First-principles data

Q: What does HSE06 ΔSCF on r2SCAN+rVV10 geometries give for a surface O atom (bonded to 4 La; 0.8 Å below the adsorbate-free surface's top heavy atom; one of 2 alike) beside reacted NF3 (split into NO (with O from the slab, on La and O) and 3 × F (on La)) on bare hexagonal La2O3(0001) (coverage 0.83 per nm²) (remark: its lab check passed, but had no case like this; other products may be lower; a little less sure, as it converged slowly)?
A: The O 1s BE (vs. E_vac of the adsorbate-free surface, one-point calibration to experiment) is 533.10 eV.

Task: estimate the DFT-r2SCAN result for a Ga vacancy near the interface of Al2O3 on the Ga-terminated surface of GaAs(001) (9.0 Å into the GaAs from interface 2, the lower cation-terminated (001) face of GaAs against Al2O3, at a site bonded to 4 As) (remark: one site in one model; one charge is only metastable; the defect moves or rebonds away from this site; not converged with the cell's size; the same calculation in HSE06 missed its lab check).
Answer: Et − Ev (0/-1), GaAs -0.33 eV

Q: What does DFT-r2SCAN give for Tc on Si's site in α-quartz SiO2 (P3221) (net spin 1 μB at charge +2 and 2 μB at charge +1) (remark: such energies were too low in their lab check)?
A: The Eem^vert (e⁻ capture, initial q = +2) is 5.37 eV and the E_abs for hole photoemission to the valence band from q = +2 (vertical) is 1.23 eV.

Task: estimate the RPBE result for C on S's site next to Re on Mo's site in 2H-MoS2 (P63/mmc) (2H polytype, at the measured lattice, charge 0, Cs symmetry, local vibrational mode: the 3rd highest of 3).
Answer: harmonic frequency ω 576 cm-1

Task: estimate the rev-vdW-DF2 result for a parallel bilayer of WS2 sliding from AbA BcB to AbA CaC stacking (under a vertical pressure of 0.5 GPa, sites lettered from the bottom, anions in capitals) (remark: not checked against measurements; this method probably binds layers somewhat too strongly).
Answer: interlayer slip barrier 18.36 meV per unit cell and sliding barrier per area ΔE/A 2.109 meV Å⁻²

Task: estimate the r2SCAN with semicore states result for an O atom (bonded to 4 In at 2.16 to 2.22 Å) in amorphous In2O3 (defect-free, quenched sample 6) (remark: such values missed their lab check; a learned potential made the glass).
Answer: C_Q(¹⁷O) 1.80 MHz

Task: estimate the BEEF-vdW on rescaled rev-vdW-DF2 geometries result for interstitial P in the subsurface of Si/Ti-terminated Ti5Si3(0001) (2.1 P atoms/nm², most stable site up to 2.15 Å deep) (remark: the same calculation in rev-vdW-DF2 missed its lab check on pure metals).
Answer: absorption energy of P relative to PH3(g) − 3/2 H2(g) (negative = exothermic) -2.32 eV and energy relative to the adsorbed state P* -0.42 eV

Q: What does PBE0-D3(BJ)//ωB97X-D3(BJ) give for the gas-phase dissociative ionization e⁻ + SbMe2(tBu) → SbMe(tBu) + CH3⁺ + 2 e⁻ (remark: not checked against measurements)?
A: The 0 K thermochemical threshold energy is 12.46 eV.

Task: estimate the DFT-r2SCAN result for an O atom (bonded to 1 Ga and 2 Zn; 3.15 Å from the defect) at an O vacancy (charge 0; the missing O was bonded to 2 Ga and 1 Zn; nearest metals Zn at 1.4 Å, Ga at 1.7 Å, Ga at 3.0 Å, Ga at 3.1 Å and Ga at 3.4 Å) in amorphous ternary oxide containing gallium and zinc in a mole ratio of 1 to 1 (remark: such values missed their lab check; a learned potential made the glass; the sign means little, as η is near 1).
Answer: C_Q(¹⁷O) -3.88 MHz and EFG asymmetry parameter η 0.93

Q: What does r2SCAN ΔSCF give for the V(Si)–F(i) complex in 4H-silicon carbide (4H polytype, charge -3, on the Si site with 4 C at 1.88 to 1.89 Å, atom: F with 1 C at 1.42 Å, part of the defect) (remark: such values missed their lab check, which had only other elements)?
A: The F 1s core-level binding energy shift relative to substitutional F on the C site in charge state +1 is -4.13 eV, the initial-state contribution to the F 1s core-level shift relative to substitutional F on the C site in charge state +1 is -4.00 eV and the final-state component of the F 1s CLS (vs. F_C with q = +1) is -0.13 eV.

Q: What does r2SCAN with half a core hole give for an O atom (neighbours Ga at 1.85 Å (which has 4 O), Ga at 2.01 Å (5 O), In at 2.04 Å (6 O)) in amorphous mixed oxide of indium, gallium and zinc in the atomic proportions 1:4:1 (defect-free, quenched sample 7, 1 eV broadening, energy scale calibrated to ZnO's measured peak) (remark: not checked against measurements; a learned potential made the glass)?
A: The peak absorption cross section at the oxygen K edge (1st peak out of 2) is 0.92 Mb and the O K-edge XANES peak height (absolute cross section, 2nd of 2 peaks) is 1.07 Mb.

Task: estimate the HSE06-D3(BJ)//r2SCAN+rVV10 result for the reaction MgCp2 → Mg(C5H5)* + C5H5* (dissociative adsorption) on bare Ge(100), with buckled dimers (p(2×2)) (1.28 nm² cell) (remark: not checked against measurements).
Answer: adsorption energy before reaction (negative if bound) -1.07 eV, E(product) − E(separated reactants) -1.25 eV and reaction energy relative to the separated reactants, product at the best site found -1.53 eV

Q: What does DFT-HSE06 give for the Ba(In) defect in InAl3As4 (indium aluminum arsenide) (P-43m) (an ordered alloy) (remark: not checked against measurements)?
A: The (+/0) donor level above the valence band is 0.41 eV, the (+/0) donor level below the conduction band is 1.74 eV, the (0/−) acceptor level above the valence band is 0.86 eV and the (0/−) acceptor level below the conduction band is 1.29 eV.

Task: estimate the RPBE//r2SCAN+rVV10 result for the reaction O-H* + BCl3 → O-BCl2* + HCl (first ligand exchange) on hydroxylated monoclinic HfO2 (-111) with terminal OH, bridging OH and H2O densities of 2.3, 2.3 and 2.3 nm⁻² respectively (1.31 nm² cell) (remark: not checked against measurements; includes a rearrangement of the surface; other bonds change too).
Answer: reactant adsorption energy (negative if bound) -0.72 eV

Q: What does binary-encounter-Bethe (BEB) theory on G0W0 levels//ωB97X-D3(BJ) give for gaseous TaMe5 (name: pentamethyltantalum) (remark: not checked against measurements)?
A: The electron-impact total ionization cross section (TICS) at 70 eV is 23.0 Å², the electron-impact total ionization cross section (TICS) at 100 eV is 22.0 Å², the electron-impact total ionization cross section (TICS) at 200 eV is 17.0 Å², the electron-impact total ionization cross section (TICS) at 500 eV is 9.79 Å² and the electron-impact total ionization cross section (TICS) at 1000 eV is 5.89 Å².

Q: What does DFT-r2SCAN give for an In atom (neighbours O at 2.07, 2.08, 2.12, 2.19 and 2.28 Å; nearest metal In at 3.18 Å; 2.79 Å from the defect) at interstitial H (charge +1; as a hydroxyl; nearest metals In at 2.4 Å, In at 2.6 Å, Zn at 2.8 Å, In at 2.8 Å and In at 2.8 Å) in amorphous In-Zn oxide (In:Zn = 5:1) (remark: such values missed their lab check, which had only other elements; a learned potential made the glass; the sign means little, as η is near 1)?
A: The ¹¹⁵In NMR quadrupolar coupling parameter C_Q is 127 MHz and the EFG asymmetry parameter η is 0.96.

Q: What does ωB97M-V/C-PCM//B3LYP-D4 give for the aqueous cleavage of the Ga-P bond of GaCl2(H2O)-PH2 (a cluster model of GaP) by HBr (3 further explicit waters, etchant at 1 mol/L, its parts already together, a path on which the metal first binds the new group) (remark: this method missed its lab check; includes the metal's uptake of water; the metal may hold too few waters)?
A: The Gibbs free energy of Int-1 referenced to reactants at infinite separation, bond whole, no new group besides water on the metal, T = 25 °C is -18.3 kJ mol⁻¹.

Q: What does DFT-PBEsol give for As substituting for Si at the Σ3 (111)[1-10] symmetric tilt grain boundary in diamond-cubic Si (charge +1, one solute atom per 1.16 nm²) (remark: not checked against measurements; no finite-size charge correction)?
A: The segregation energy at the most stable site, relative to a substitutional site in bulk Si (negative = favorable segregation) is -0.02 eV.

Q: What does transition-state theory with Eckart tunneling on CCSD(T)//ωB97X-D3(BJ) give for the gas-phase insertion reaction of SiHCl with SiHCl3 giving SiHCl2SiHCl2 (remark: the same calculation in ωB97M-V missed its lab check on rates; may be far slower at low pressure)?
A: The log10 of the high-pressure-limit rate constant (cm³ molecule⁻¹ s⁻¹) at 100 °C is -17.2, the log10 of the high-pressure-limit rate constant (cm³ molecule⁻¹ s⁻¹) at 200 °C is -16.6, the log10 of the high-pressure-limit rate constant (cm³ molecule⁻¹ s⁻¹) at 300 °C is -16.2 and the log10 of the high-pressure-limit rate constant (cm³ molecule⁻¹ s⁻¹) at 400 °C is -15.9.

Task: estimate the DFT-PBEsol result for a random distribution of Pt on the Ru sublattice of RuAl (ruthenium aluminide) (Pm-3m) (2.8 per 100 lattice sites, or 6% of the Ru sites).
Answer: typical Pt–Pt nearest-neighbor distance 4.67 Å, typical nearest-neighbor distance from Pt to Ru 2.95 Å, typical nearest-neighbor distance from Pt to Al 2.61 Å, typical Ru–Ru nearest-neighbor distance 2.97 Å, typical nearest-neighbor distance from Ru to Al 2.56 Å and typical Al–Al nearest-neighbor distance 2.94 Å

Task: estimate the DFT-HSE06 result for the Y(Zr)–H(i) complex in HfZrO4 (HZO) (Pc) (polar orthorhombic phase, Hf and Zr in alternate (001) planes, charge -1, spin 1/2, about C1 symmetry, nucleus: Y with 7 O at 2.15 to 2.36 Å and 1 H at 2.69 Å, part of the defect, 5.09 Å from the atom with the most spin) (remark: hardly checked against measurements for such a metal; this charge is never the stable one; the isotropic part lacks core polarization).
Answer: ⁸⁹Y HFC principal value (smallest in magnitude) 0.61 MHz, intermediate-magnitude principal component of A(⁸⁹Y) 0.81 MHz and largest-magnitude principal component of A(⁸⁹Y) 0.98 MHz

Task: estimate the DFT-HSE06 result for the Na(Al) defect in α-aluminum oxide (charge +1, spin 3/2, about C3 symmetry, nucleus: Al with 6 O at 1.81 to 2.03 Å, 1.88 Å from the atom with the most spin, mean of 3 alike) (remark: the ground state is unsure; the isotropic part lacks core polarization).
Answer: principal ²⁷Al hyperfine coupling of smallest magnitude -8.51 MHz, intermediate-magnitude principal value of the ²⁷Al hyperfine tensor -9.51 MHz and largest-magnitude principal value of the ²⁷Al hyperfine tensor -9.66 MHz

Q: What does r2SCAN+rVV10 give for an unsupported (111) thin film of brookite-phase TiO2 with 6 cation layers (indexed on a 9.2 × 5.4 × 5.1 Å cell, bare) (remark: not checked against measurements; the k-mesh can miss a band edge)?
A: The energy from the valence band maximum to the vacuum level (average of both surfaces) is 7.60 eV, the electron affinity averaged over both surfaces is 4.81 eV and the calculated energy band gap (counting any surface states) is 2.78 eV.

Q: What does DFT-PBEsol give for a single Ag adatom at an A step (with a square microfacet) of Rh(111) (remark: the same calculation in r2SCAN+rVV10 missed its lab check on metal adatoms)?
A: The adsorption energy of the adatom attached to the step from the lower terrace, free-atom reference (negative = bound) is -3.459 eV.

Task: estimate the r2SCAN with semicore states result for an O atom (bonded to 3 Ga at 1.87 to 1.96 Å) in amorphous Ga2O3 (defect-free, quenched sample 5) (remark: such values missed their lab check; a learned potential made the glass).
Answer: C_Q(¹⁷O) 5.24 MHz

Task: estimate the HSE06-D3(BJ) on r2SCAN+rVV10 geometries result for a bilayer of ZrSSe (S-Zr-Se from the bottom) on GaSe midway between AbbA BaC and AbbA CbA stacking (sites lettered from the bottom, anions in capitals, strained to a common lattice) (remark: not checked against measurements).
Answer: electrostatic potential step Δφ across the slab (vacuum above minus below) -88.7 mV

Q: What does HISS give for oxygen interstitial near the heterointerface of an amorphous Al2O3 film on amorphous SiO2 (0.9 Å into the amorphous Al2O3 from interface 2, bonded to 4 Al at charge +2, bonded to 4 Al at charge -2, Fermi level at the VBM of amorphous Al2O3, against O2 molecules) (remark: one site in one model; the defect moves or rebonds away from this site; not converged with the cell's size; not checked against measurements)?
A: The E_f (q = +1) is 0.41 eV.

Task: estimate the ωB97X-D3(BJ) result for an intermediate complex in the ligand exchange MoO2Br2 + TiCl4 → MoO2BrCl + TiBrCl3 in the gas phase (singlet, with both the old and the new bonds).
Answer: entropy relative to the separated reactants at 298 K and 1 bar -160.9 J/(mol K) and total Hirshfeld charge of the reactant 1 fragment 0.04 e

Q: What does DFT-HSE06 give for hydrogen interstitial defect in a-In-Ga-O, In/Ga = 1/1 (180-atom sample no. 8, Fermi level at the conduction band minimum, against ½H2) (remark: a learned potential made the glass; the activation energy is too high, to judge by measurements)?
A: The combined formation (lowest) and long-range migration energy, E_f + Eb, in the +1 charge state is 0.45 eV.

Task: estimate the optB88-vdW//rev-vdW-DF2 result for cyclo[CH(SiI)CHCHCHCH]* ⟶ (Cp)* + SiI* on CoSi2(110) with mixed Co/Si termination (remark: the same calculation in rev-vdW-DF2 missed its lab check).
Answer: transition-state energy relative to the adsorbed reactant 0.64 eV

Task: estimate the B3LYP-D4/C-PCM result for aqueous OH⁻ attack on the Si-H bond of Si(SiH3)(OH)2-H, a cluster model of silicon, in the presence of N(CH3)4⁺ (3 further explicit waters, etchant at 1 mol/L, its parts already together, associative path) (remark: this method missed its lab check).
Answer: Gibbs free energy rise ΔG (25 °C, between the two barrier-defining points of ωB97M-V) 68.0 kJ mol⁻¹

Task: estimate the DFT-r2SCAN result for Ta substituting for Si at the coincidence interface of tetragonal MoSi2(110) with Ti-terminated TiN(111) (one solute atom per 0.71 nm², matched at 4:9 surface cells, rotated by 0.1°, TiN strained by 0.9% and 0.6%) (remark: not checked against measurements; an idealized interface, with no sites tried inside the TiN; the conductor would break within itself first).
Answer: impurity segregation energy to the cleaved TiN face from substitutional solution in bulk MoSi2 (negative favours segregation) 0.86 eV